Calculated properties

When Zn₂PdPt₃Y₂ (space group #156) is calculated with r2SCAN+SOC, the volume is 18.5 A^3/atom.

When In₂Cu₂NiAuZr₂ (space group #115) is calculated with PET-OMat-S (machine-learned potential), the K0 is 121 GPa.

When AlRuKH₆ (space group #149) is calculated with HSEsol (remark: doubtful), the directional harmonic mean hole mass ⟨1/mh*⟩⁻¹ is 2.550 m₀.

As measured, Ta2O5 (phase not stated) at ambient pressure has a refractive index of 2.27 (at 488 nm). When Ta₂O₅ (tantalum(V) oxide) (space group #12) (6 GPa) is calculated with HSE06, the strong-absorption onset (α = 10 μm⁻¹) is 4.712 eV, the reflectance at 589 nm is 12.81 %, the refractive index n (λ = 589 nm) is 2.115, the Im(ñ) at 589 nm is 0.000, the refractive index n (λ = 193 nm) is 2.307 and the Im(ñ) at 193 nm is 0.897.

When Pb₂Rh₂U (space group #139) is calculated with HSE06, the volume is 22.8 A^3/atom.

When HfBe₂ (space group #191) (uniaxial strain ∥ [112̄0]: +2.25%, transverse dimensions constant) is calculated with HSE06, the DOS near EF (about ±0.2 eV) is 0.388 states/eV per atom, the Fermi velocity averaged over the Fermi surface is 6.972 10⁵ m/s, the strain energy per atom is 5.556 meV per atom and the applied uniaxial stress (σ > 0 for tension) is 5.910 GPa.

When CoFe₈ (space group #139) is calculated with PET-OMat-S (machine-learned potential), the K0 is 139 GPa.

When Ni₇Pt (space group #187) (uniaxial [112̄0] strain of +0.5%) is calculated with MEAM (force field), the strain energy per atom is 0.189 meV per atom and the applied uniaxial stress (σ > 0 for tension) is 1.036 GPa.